{"formula": "O6PdTa2", "sg": "Immm, No. 71", "xc": "r²SCAN+rVV10", "volume [Å³ per atom]": 12.2}
{"formula": "Cu3Al20Sb21", "sg": "P1", "xc": "r²SCAN", "volume [Å³ per atom]": 28.2}
{"formula": "LaN3Yb2", "sg": "P63/mmc, No. 194", "xc": "r²SCAN", "volume [Å³ per atom]": 14.9}
{"formula": "BrClGd", "sg": "Pm, No. 6", "xc": "r²SCAN+rVV10", "volume [Å³ per atom]": 28.6}
{"formula": "CMgMo2N2", "sg": "R-3m, No. 166", "xc": "r²SCAN", "volume [Å³ per atom]": 9.8}
{"formula": "Cu5GaO4", "sg": "P-3m1, No. 164", "case": "nonmagnetic calculation", "xc": "r²SCAN", "volume [Å³ per atom]": 11.7}
{"formula": "O4TcTi", "sg": "I41md, No. 109", "xc": "r²SCAN", "volume [Å³ per atom]": 10.8}
{"formula": "Nb4Si", "sg": "Cmcm, No. 63", "xc": "r²SCAN", "volume [Å³ per atom]": 17.5}